HfIrRhSn [F-43m, No. 216]; DFT (PBEsol); cell volume per atom: 16.8 Å3/atom